Simulation summary

PBEsol gives Mg-substituted rocksalt BaO (2 Mg_Ba per 16-f.u. cell) (solid solution modeled by a single SQS, zero applied stress, Cm space group, a ≤ b ≤ c in pseudocubic notation) (remark: not checked against measurements; the cell is polar, so this may be a frozen ferroelectric's response; includes local shifts around the defects) an ionic polarisation using formal charges of 22.5 μC/cm².